Simulation summary

r²SCAN+rVV10 gives 2D GeSe (monolayer, SnS prototype) (εxx = εyy = +2%, uniform P → −P switching in a fixed cell) (remark: not checked against measurements) an energy barrier ΔE for ferroelectric switching of 435.27 meV per 4-atom cell.

DFT (PBEsol) gives 2D SnSe (monolayer, SnS prototype) (εxx = εyy = +4%, uniform P → −P switching in a fixed cell) (remark: not checked against measurements) an energy barrier ΔE for ferroelectric switching of 5.81 meV per 4-atom cell.

r²SCAN+rVV10 gives 2D SnTe (monolayer, SnS prototype) (εxx = εyy = +2%, uniform P → −P switching in a fixed cell) (remark: not checked against measurements) an energy barrier ΔE for ferroelectric switching of 22.68 meV per 4-atom cell.

DFT-LDA gives an SnS-type monolayer of GeS (at -2% biaxial strain, uniform polarization reversal at fixed lattice) (remark: not checked against measurements) an energy barrier ΔE for ferroelectric switching of 46.89 meV per 4-atom cell.

DFT (PBEsol) predicts that an SnS-type monolayer of SnS (at +4% biaxial strain, uniform polarization reversal at fixed lattice) (remark: not checked against measurements) has an energy barrier ΔE for ferroelectric switching of 15.37 meV per 4-atom cell.